First-principles data

## titanium tin sulfide (TiSn<sub>2</sub>S<sub>6</sub>) in No. 12
DFT (LDA) results
computed gap between filled and empty levels: 0.000 eV